{"compound": "Ti2Ga5", "space_group": "P4/mbm, no. 127", "system": "neutral Ga antisite on the Ti site (Ga(Ti)), 42-atom cell, Ga-rich", "method": "r²SCAN", "E_form [eV]": 0.3}
{"compound": "Zr2Ir", "space_group": "I4/mcm, no. 140", "system": "neutral Ir vacancy (V(Ir)), 24-atom cell", "method": "GGA-PBEsol", "mean density of states in a window of roughly ±0.4 eV centred on E_F [states/eV per atom]": 1.221}